Calculated properties

DFT-r2SCAN run on Ga3Al2BP6 in No. 156 finished: directionally averaged hole effective mass (harmonic mean) = 0.291 m_e
GW (G0W0 from HSE06) run on CaGeTe2 in No. 6 finished: calculated smallest direct gap = 1.416 eV